HfNb₃S₆Te₂ (space group P3m1) / DFT (LDA) / calculated band gap: 0.00 eV
Nb2GaC MAX phase (space group P63/mmc), -1.5% biaxial strain in the (0001) plane / DFT-r2SCAN / lowest optical phonon at the zone centre (negative if imaginary): 82.79 cm⁻¹
Al₃PtTi₂ (space group Cmmm) / DFT-HSE06 (remark: without LO-TO splitting) / highest zone-center phonon frequency: 362 cm-1
Ag3BiSe4 (space group C2/m) / DFT-r2SCAN / density of states within about 0.2 eV of the Fermi level: 0.378 states/eV per atom
SeZr (space group P4/nmm), on the lattice of ZrS / WC / density of states within about 0.2 eV of the Fermi level: 0.639 states/eV per atom
BiFeO3 (space group R-3c) / DFT-HSE06 / net magnetic moment: 1.00 μB/atom; vs experiment: BiFeO3 (perovskite): saturation moment per atom = 0.01 μB (in a saturating field, 5 K, weak ferromagnetism of canted antiferromagnet, epitaxial film, SQUID magnetometry)
C₃TaV₂W₃ (space group P3m1) / PET-OMat-S (machine-learned potential) / shear modulus (Hill average): 128.7 GPa / Young's modulus (Hill average): 331.2 GPa / elastic constant C11: 466.3 GPa / elastic constant C12: 137.2 GPa / elastic constant C13: 171.6 GPa / elastic constant C33: 437.4 GPa
BrLaO₂Pb (space group I4mm) / DFT-PBEsol / static dielectric constant: 18.1